DFT results

Calculations on RuAl(310) [Pm-3m, no. 221] (bulk cleaved between layers separated by 0.94 Å, 16.0 Å slab with Ru and Al in each outermost layer, after relaxation in the 1×1 cell, Ru lying 0.75 Å inward of the outermost atom) with r2SCAN meta-GGA (remark: r2SCAN probably overstates the clean faces' magnetism) yield an outward relaxation relative to the bulk-terminated position of 0.04 Å, a displacement parallel to the surface from the ideal bulk site of 0.21 Å, a net Bader charge of -1.58 e, a shortest ruthenium-aluminum distance of 2.495 Å and an on-site magnetic moment m of 0.66 μ_B.
With DFT (PBEsol), we obtain for the [1-10] step on the (110) surface of NiAl [Pm-3m, no. 221] (single-height unreconstructed steps separated by 8.6 Å terraces on (3 3 -1), edge termination ranked second in stability by PBEsol at the centre of the chemical potential window, lowest coordination number 7 on Ni, 0.5 Al atoms missing per period with respect to bulk and terraces, evaluated at the Al site having 10 neighbours out to 2.98 Å) an outward relaxation perpendicular to the vicinal surface relative to the bulk-terminated position of 0.09 Å and a mean bond strain with respect to the bulk crystal of 0.5 %.